First-principles data

HSE06 on r²SCAN geometries gives an O atom (bonded to 4 In; 3.87 Å from the defect) at interstitial H (charge -1; as a hydroxyl; nearest metals In at 2.5 Å, In at 2.7 Å, In at 2.8 Å, In at 2.9 Å and In at 2.9 Å) in a-In$_{2}$O$_{3}$ (remark: such values missed their lab check; a learned potential made the glass; it may ionize in a larger cell; metals trap two of the electrons, and in HSE06 such forms are almost never as stable as charge +1; includes a lasting rearrangement of the glass) an oxygen-17 quadrupolar coupling C_Q of -1.95 MHz. LAK with a full core hole on r²SCAN geometries gives an O atom (neighbours In at 2.11 Å (which has 5 O), In at 2.14 Å (6 O), In at 2.14 Å (6 O), In at 2.27 Å (5 O)) in In-Zn-O in the amorphous phase (In:Zn at. ratio 1:2) (defect-free, melt-quenched sample 2, broadened by 1 eV, energy scale aligned to the experimental peak of ZnO) (remark: such values missed their lab check; a learned potential made the glass) an O K-edge absorption onset at a cross section of 0.25 Mb of 531.81 eV, an O K-edge XAS centroid (528–548 eV) of 538.59 eV, a X-ray absorption peak energy E$_{p}$ (O K edge, 1st of 2 peaks) of 533.5 eV and an O K-edge XAS peak position (peak 2 of 2) of 541.0 eV. HSE06 on r²SCAN+rVV10 geometries gives polar orthorhombic (Pca21) HfO2 with Al on 6.25% of the cation sites and Nb on 6.25% of the cation sites (clamped to the polar phase's (001) plane at -2% biaxial strain, in its own lowest orientation, one quasi-random Hf28Al2Nb2O64 cell) (remark: not checked against measurements) a theoretical electronic band gap (counting any defect levels) of 4.72 eV. harmonic transition-state theory on RPBE//rev-vdW-DF2 gives the elementary step cyclo[C(CHCH$_{3}$)CH(O)CHCHCH]* + O* -> cyclo[C(CHCH$_{2}$)CH(O)CHCHCH]* + OH* on the Rh(100) surface a 200 °C forward rate constant per site at unit coverages, log10(k/s⁻¹) of 1.7, a 300 °C forward rate constant per site at unit coverages, log10(k/s⁻¹) of 3.5, a 400 °C forward rate constant per site at unit coverages, log10(k/s⁻¹) of 4.8 and a log₁₀(k_−1/s⁻¹), reverse step, per site with θ = 1 for each reacting adsorbate, T = 300 °C of 1.2.